* AgAu3O2 (space group R-3m): r²SCAN+rVV10 reciprocal of the direction-averaged inverse hole effective mass 0.355 mₑ, VRH shear modulus G 6.57 GPa, VRH-averaged elastic modulus E 19.23 GPa, C11 99.12 GPa, C12 73.06 GPa
* In₃Ga₂AlP₆ (space group P3m1, no. 156), (0001) in-plane biaxial strain of +2.4%: PBEsol ΔE vs. the undeformed cell 12.07 meV atom⁻¹, half-trace of the in-plane stress tensor (compression negative) 3.486 GPa
* lead(IV) iodide (space group P4̄3m, no. 215): r²SCAN+D3(BJ) cell volume per atom 45 A^3/atom
* VWO₅ (space group I4mm, no. 107): PET-OMat-S (machine-learned potential) cell volume per atom 18 A^3/atom